compound & case & method & remark & doping-induced energy shift of the bottom level of the split CB edge manifold [eV] & spectral weight of the lowest sublevel of the split CBM [%] & energy shift on doping of the second-lowest component of the split conduction band minimum [eV] & spectral weight (split conduction band edge, 2nd-lowest level) [%] \\
\hline
4H-SiC (P63mc) with P on 2.78% of the C sites (1.3×10²¹ cm⁻³) & periodic array of neutral dopants, site beside 4 Si (hexagonal), at the undoped r2SCAN lattice, site symmetry 3m, no spin-orbit coupling & LAK on r2SCAN geometries & not checked against measurements; another form is close in energy, and other methods may prefer it & -0.190 & 88 & -0.004 & 10 \\
heavily tellurium-doped Si$_{3}$Ge (P-4m2) with 12.5% germanium-site substitution (1.5×10²¹ cm⁻³) & ordered alloy phase, periodic dopants in the neutral charge state, undoped r2SCAN lattice vectors, spin-orbit effects omitted & DFT-r2SCAN & not checked against measurements & -0.530 & 79 & 0.239 & 18 \\